1. a-InGaO (In:Ga = 1:5), O atom (bonded to 3 Ga; 2.74 Å from the defect) at an O vacancy (charge +2; the missing O was bonded to 3 Ga; nearest metals Ga at 2.2 Å, Ga at 2.6 Å, Ga at 2.9 Å, Ga at 3.1 Å and Ga at 3.1 Å): HSE06 on r2SCAN geometries (remark: such values missed their lab check; a learned potential made the glass) quadrupole coupling C_Q of ¹⁷O 7.14 MHz